Calculated properties

CsAlSeS [Ama2], +0.5% uniaxial strain along [001]
functional: MACE-MPA-0 (machine-learned potential)
strain energy: 0.027 meV atom⁻¹
uniaxial tensile stress (negative in compression): 0.053 GPa

SrRh2As2 [I4/mmm], +3.6% uniaxial strain along [001]
functional: CHGNet 0.3.0 (machine-learned potential)
strain energy: 2.613 meV atom⁻¹
uniaxial tensile stress (negative in compression): 1.138 GPa

NaYRuH6 [F-43m], -0.8% biaxial strain in the (111) plane
functional: DFT (PBEsol)
strain energy: 0.566 meV atom⁻¹
average in-plane stress (tensile positive): -1.238 GPa

Ba2Cu2Cd2S5 [C2/m], +2% uniaxial strain along [001]
functional: DFT (r2SCAN)
strain energy: 1.533 meV atom⁻¹
uniaxial tensile stress (negative in compression): 0.993 GPa

PbSiGe6 [I-4], +3% biaxial strain in the (001) plane
functional: PET-OMAD-S (machine-learned potential)
strain energy: 11.19 meV atom⁻¹
average in-plane stress (tensile positive): 2.374 GPa

MgZnSe2 [R-3m], -2% biaxial strain in the (0001) plane
functional: DFT (PBEsol)
strain energy: 7.719 meV atom⁻¹
average in-plane stress (tensile positive): -3.205 GPa

NaSrAlH6 [F-43m], +3% shear strain between [001] and [110]
functional: PET-MAD-S 1.6 (machine-learned potential)
strain energy: 0.823 meV atom⁻¹
τ_shear: 0.821 GPa

β-HgS, +2.4% shear strain between [110] and [001]
functional: DFT (LDA)
strain energy: 1.062 meV atom⁻¹
τ_shear: 0.573 GPa

SnSi3 [Cm], +3% biaxial strain in the (001) plane, other dimensions held
functional: r²SCAN-L
strain energy: 21.57 meV atom⁻¹
average in-plane stress (tensile positive): 4.821 GPa

MgSe [P42/mnm], +0.8% biaxial strain in the (100) plane
functional: CHGNet 0.3.0 (machine-learned potential)
strain energy: -2.893 meV atom⁻¹
average in-plane stress (tensile positive): 0.294 GPa

Li3Sb [Fm-3m], +1.2% shear strain between [110] and [001]
functional: DFT (PBEsol)
strain energy: 0.386 meV atom⁻¹
τ_shear: 0.604 GPa

B3 MgTe, +2.25% shear strain between [001] and [110]
functional: DFT (PBEsol)
strain energy: 0.865 meV atom⁻¹
τ_shear: 0.370 GPa